Calculated properties

Within r2SCAN+U, MgV4O4(PO4)4 in P-1 is found to have a magnetisation μ0M of 0.071 T.